[r²SCAN] Dy₃Pd₂Hg₃ (space group P6̄2m) (remark: 4f levels left out): calculated band gap = 0.00 eV
[G0W0 with spin-orbit coupling] RbInO₂ (space group R3̄m): calculated band gap = 4.10 eV
[an optimally tuned hybrid with spin-orbit coupling] monoclinic AlNbO₄: calculated band gap = 5.95 eV
[an optimally tuned hybrid with spin-orbit coupling] RbSO₂F (space group P2₁/m): calculated band gap = 8.10 eV
[r²SCAN] SrTa₂Sb₂O₉ (space group Fmm2): calculated band gap = 2.33 eV
[HSE] In2AlP3 (space group I-4m2): calculated band gap = 2.16 eV
[r²SCAN] AuIn₃O₆ (space group P1̄): calculated band gap = 1.66 eV
[r²SCAN] ZrMoP (space group P6̄2m): calculated band gap = 0.00 eV